BaOsF6 in R-3 was studied in DFT-r2SCAN (remark: without LO-TO splitting), where its maximum zone-center phonon frequency (no LO-TO splitting) equals 624 1/cm.
Within DFT-PBEsol, CuSbTe₃ in Cmc2₁, #36 (remark: without LO-TO splitting) is found to have a maximum zone-center phonon frequency (no LO-TO splitting) of 189 1/cm.
Within EAM (force field), Pt₃Co₃Mo₄ in P3m1, #156 (remark: without LO-TO splitting) is found to have a maximum zone-center phonon frequency (no LO-TO splitting) of 260 1/cm.
PtCo₃Mn₄ in P4/mmm, #123 was studied in DFT-PBEsol (remark: without LO-TO splitting), where its maximum zone-center phonon frequency (no LO-TO splitting) equals 317 1/cm.
YInF6 in R-3 was studied in DFT (LDA) (remark: doubtful: it relaxed to a cell whose proportions differ from the given one's by over 8%; without LO-TO splitting), where its maximum zone-center phonon frequency (no LO-TO splitting) equals 568 1/cm.
AlB2-type vanadium diboride in P6/mmm, #191 ((0001)-plane biaxial strain: -2.4%, cell clamped out of plane) was studied in DFT-r2SCAN (remark: without LO-TO splitting), where its maximum zone-center phonon frequency (no LO-TO splitting) equals 1034 1/cm.
Within DFT-PBEsol, NiMo₇ in Im3̄m, #229 (remark: without LO-TO splitting) is found to have a maximum zone-center phonon frequency (no LO-TO splitting) of 274 1/cm.
Within DFT-PBEsol, AlNi₂Pt₃ in Cmmm, #65 (remark: without LO-TO splitting) is found to have a maximum zone-center phonon frequency (no LO-TO splitting) of 337 1/cm.